DFT results

pristine ruthenium (0001) substrate, Sn atom (bonded to 4 N, and to 2 Ru of the surface) of intact adsorbed Sn(NMe2)4, adsorption density 0.99 nm⁻²; r²SCAN ΔSCF on r²SCAN+rVV10 geometries (remark: its lab check passed, but had no case like this; partly dissociated, with a bond stretched by over 18%; its calibration, in a metal, may not carry over; at best metastable, as a reacted form is lower); E_B(Sn 3d5/2) (E_F = 0, calibrated to one experimental line) 485.17 eV